Simulation summary

At the ωB97M-V//r²SCAN+rVV10 level, the reaction OH* + Si(nBu)(OH)3 → C4H11O3Si* + H2O (Si(nBu)(OH)3 = butyltrihydroxysilane) on a-HfO$_{2}$ (6.7 OH/nm²) (in-plane cell area 1.19 nm²) (remark: not checked against measurements; one patch of a glass that a learned potential made) shows a reaction energy from the separated reactants to the adsorbed products of -2.20 eV, a reaction energy to the fully separated products, referenced to the separated reactants of -1.10 eV and an energy of desorption of the volatile product of 1.10 eV.

At the rev-vdW-DF2 level, the reaction CCHCHCHCHCC* + O* → CCCHCHCHCC* + OH* on Mo(110) (remark: not checked against measurements) shows a Δ$_{r}$E for separately adsorbed species of 0.91 eV.

At the r²SCAN+rVV10//rev-vdW-DF2 level, the reaction AlHBr* → AlH* + Br* on Al-terminated γ-TiAl(110) (remark: this method puts whole depositions too far uphill; the slab's lower magnetic state isn't used) shows a Δ$_{r}$E for separately adsorbed species of 0.19 eV.

At the optB88-vdW//rev-vdW-DF2 level, the reaction Ru(dmbd)(CO)3* → Ru(CH3C(CH)C(CH2)CH3)(CO)3* + H* on Ru/Si-terminated CsCl-type RuSi(110) (dmbd: 2,3-dimethylbutadiene) (remark: this method puts whole depositions too far uphill) shows a Δ$_{r}$E for separately adsorbed species of -0.83 eV.

At the r²SCAN+rVV10//rev-vdW-DF2 level, the surface reaction PH_ads → H_ads + P_ads on the Si termination of IrSi(011) (cell parameters b < a < c) (remark: not checked against measurements) shows a Δ$_{r}$E for separately adsorbed species of -0.15 eV.

According to HSE06-D3(BJ)//r²SCAN+rVV10, the reaction 2 As (top layer) → As2(g) + a dimer vacancy (desorption of a group V dimer) at the two atoms of one dimer (bare As and bare As) on clean Si(001)-2×1, strained by −3.0% in its plane, with its top layer of As (in-plane supercell area 2.22 nm²) (remark: not checked against measurements; for the first to leave a perfect terrace) has a reaction energy ΔE$_{r}$ to the isolated products of 6.56 eV.

At the RPBE//rev-vdW-DF2 level, the reaction CHCCHC* → CCHC* + CH* on Ir(111) (remark: not checked against measurements) shows a Δ$_{r}$E for separately adsorbed species of -0.05 eV.

According to rev-vdW-DF2, the decomposition of surface-bound CH$_{2}$CO to surface-bound CH$_{2}$C and oxygen adatom on Cu(111) (remark: not checked against measurements) has a Δ$_{r}$E for separately adsorbed species of 0.54 eV.

At the optB88-vdW//r²SCAN+rVV10 level, the reaction Hf(MeCp)2Me(OMe) → Hf(MeCp)2(OMe)* + Me* (Hf(MeCp)2Me(OMe) = methoxo(methyl)bis(methylcyclopentadienyl)hafnium) at a full inhibitor layer of 3-hexyne (bound by hexyne → C6H9* + ½ H2; 3.4 per nm²), less one molecule per cell, on bare W(110) (1.48 nm² cell) (remark: not checked against measurements) shows a reaction energy from the separated reactants to the adsorbed products of 0.45 eV.

According to r²SCAN+rVV10//rev-vdW-DF2, H–I bond cleavage in adsorbed HI on Ru(0001), leaving H* and I* (remark: not checked against measurements) has a Δ$_{r}$E for separately adsorbed species of -2.64 eV.

At the optB88-vdW//rev-vdW-DF2 level, the surface reaction TiCpCl3(ads) + AlH(CH$_{3}$)$_{2}$(ads) → TiCpCl2(ads) + AlH(CH$_{3}$)$_{2}$Cl(ads) on Al-terminated Al$_{3}$Ti(110) (remark: this method puts whole depositions too far uphill) shows a Δ$_{r}$E for separately adsorbed species of -0.87 eV.

At the r²SCAN on r²SCAN+rVV10 geometries level, the reaction Ti-O + H2 → Ti-H + H-O of one molecule with one Ti-O bond in amorphous phase of TiO$_{2}$ (one typical site: 2.22 Å bond, attacked Ti with 6 O neighbors, leaving O with 4 Ti neighbors, angles to the bond 101°, 109° and 141°) (remark: the same calculation in r2SCAN+rVV10 missed its lab check on reaction energies; a learned potential made the glass; other bonds change too; the search is unsure in glasses with a metal; reducing the cations instead may be far more favourable; includes a lasting rearrangement of the glass) shows an energy change on reaction, starting from the free gas and the gas-free glass (negative when favoured) of 1.88 eV.

At the rev-vdW-DF2//r²SCAN+rVV10 level, the reaction O-H* + HfCp2Cl2 → O-Hf(C5H5)Cl2* + CpH (HfCp2Cl2 = dichlorobis(cyclopentadienyl)hafnium) on methylated amorphous SiO$_{2}$ with 2.8 Si-CH$_{3}$/nm² and 1.4 OH/nm² (model of SiOCH) (in-plane cell area 1.45 nm²) (remark: not checked against measurements; one patch of a glass that a learned potential made; the slab may have a lower form) shows a reaction energy from the separated reactants to the adsorbed products of -0.79 eV, a reaction energy to the fully separated products, referenced to the separated reactants of -0.48 eV, a reaction energy from the separated reactants to the separated products, with the surface annealed of -0.60 eV and an energy of desorption of the volatile product of 0.31 eV.

At the r²SCAN+rVV10//rev-vdW-DF2 level, the reaction Mo(NH)F5* → MoNF5* + H* on Mo/N-terminated β-Mo2N(001) (remark: this method puts whole depositions too far uphill; may include the slab's own magnetism) shows a Δ$_{r}$E for separately adsorbed species of -0.68 eV.

According to rev-vdW-DF2, CHNH$_{2}$* → NH$_{2}$* + CH* on the Ni/Si-terminated NiSi(010) surface (b < a < c) (remark: not checked against measurements) has a Δ$_{r}$E for separately adsorbed species of -0.50 eV.

According to r²SCAN+rVV10, the reaction H* + H* → H2(g) (recombinative desorption) at the two atoms of the upper terrace's last dimer (Si-H and Si-H) on 2×1-reconstructed Si(001) with rebonded SB steps and no spectator adsorbates (in-plane supercell area 4.73 nm²) (remark: not checked against measurements; the steps were kept buckled, though a level form with spins is lower in some methods) has a reaction energy ΔE before by-product desorption, products adsorbed of 1.94 eV.

At the r²SCAN+rVV10//rev-vdW-DF2 level, the reaction (MeCp)* → cyclo[C(CH2)CHCHCHCH]* + H* on Rh(111) (remark: not checked against measurements; the slab's lower magnetic state isn't used) shows a Δ$_{r}$E for separately adsorbed species of -0.51 eV.

According to RPBE//r²SCAN+rVV10, the etch step *Zn + *OH + HCl(g) → *Zn-Cl + H2O(g) (HCl turning OH into H2O; once the site has reacted with 1 HCl) on bare wurtzite ZnO(10-10) (1.34 nm² cell) (remark: not checked against measurements) has an E$_{rxn}$ (non-interacting products minus non-interacting reactants) of -0.21 eV.

According to rev-vdW-DF2, the reaction AlCpCl* → Al(Cp)* + Cl* on Al/Co-terminated CoAl(110) (remark: this method puts whole depositions too far uphill) has a Δ$_{r}$E for separately adsorbed species of 0.34 eV.

At the r²SCAN+rVV10//rev-vdW-DF2 level, *CH$_{3}$CH → *CH$_{2}$CH + *H on t-WSi$_{2}$(112) (tetragonal phase, Si-terminated) (remark: not checked against measurements; the surface itself rearranges) shows a Δ$_{r}$E for separately adsorbed species of -0.08 eV.

According to r²SCAN+rVV10//rev-vdW-DF2, the surface reaction SiH$_{2}$N(C(CH$_{3}$)(NCH(CH$_{3}$)$_{2}$))(CH(CH$_{3}$)$_{2}$)(ads) → iPr-amd(ads) + SiH$_{2}$(ads) on CoSi$_{2}$(111) with Si termination (iPr-amd: N,N'-diisopropylacetamidinate) (remark: not checked against measurements) has a Δ$_{r}$E for separately adsorbed species of -0.15 eV.

At the PBE0-D3(BJ) on r²SCAN+rVV10 geometries level, the reaction La-O + HF → La-F + H-O of one molecule with one La-O bond in amorphous phase of La$_{2}$O$_{3}$ (one typical site: 2.48 Å bond, attacked La with 7 O neighbors, leaving O with 4 La neighbors, angles to the bond 93°, 98° and 103°) (remark: the same calculation in r2SCAN+rVV10 missed its lab check on reaction energies; a learned potential made the glass; other bonds change too; the search is unsure in glasses with a metal; the molecule falls apart with no barrier; the attacked bond doesn't fully break) shows an energy change on reaction, starting from the free gas and the gas-free glass (negative when favoured) of -1.25 eV.

According to RPBE//rev-vdW-DF2, the dissociation of adsorbed SiClF into adsorbed SiF and Cl on the Si/Ti-terminated Ti$_{5}$Si$_{3}$(0001) surface (remark: not checked against measurements; the program warned about an electronic state; its magnetic state may differ from rev-vdW-DF2's) has a Δ$_{r}$E for separately adsorbed species of -0.82 eV.

According to r²SCAN+rVV10//rev-vdW-DF2, the reaction CH3NCH* → CH3NC* + H* on Al/Ir-terminated IrAl(110) (remark: not checked against measurements) has a Δ$_{r}$E for separately adsorbed species of -0.29 eV.